According to r2SCAN+rVV10, the etch step (*Si)Ge(OH)3 + HF(g) + H2O(g) → *SiH + GeF(OH)3(g) + H2O(g) (HF breaking the last Ge-Si back bond, with H2O as the proton's relay) on Si(111), with one H on each top Si atom (1.15 nm² cell) has a zero-point correction to the activation barrier (from the adsorbed state) of -0.13 eV, a zero-point correction to the transition-state energy (relative to the separated reactants) of 0.08 eV, a zero-point correction to the co-adsorption energy of both molecules before reaction of 0.21 eV and a zero-point correction to the reaction energy (from the separated reactants to the separated products) of -0.01 eV. According to r2SCAN+rVV10, the reaction O-H* + Hf(MeCp)2Me(OMe) → O-Hf(MeCp)2(OMe)* + CH4 (first ligand exchange) on α-cristobalite SiO2(101) terminated by 4.9 non-geminal single silanol groups per nm² (1.63 nm² cell) has a zero-point correction to the activation barrier (from the adsorbed state) of -0.12 eV, a zero-point correction to the transition-state energy (relative to the separated reactants) of -0.12 eV, a zero-point correction to the adsorption energy before reaction of -0.01 eV and a zero-point correction to the reaction energy (from the separated reactants to the separated products) of -0.04 eV. At the r2SCAN+rVV10 level, the reaction BH2* → BH* + H* (decomposition of an adsorbed fragment; the group's H moves to a surface Si atom that is three or more bonds from its site, and its B atom bonds to a surface Ge atom that is bonded to its site) at the two atoms of one dimer (Ge-BH2 and Ge-H) on otherwise clean silicon (001)-(2×1) surface (2.36 nm² cell) (remark: the surface rearranged as it relaxed) shows a zero-point correction to the activation barrier of -0.11 eV.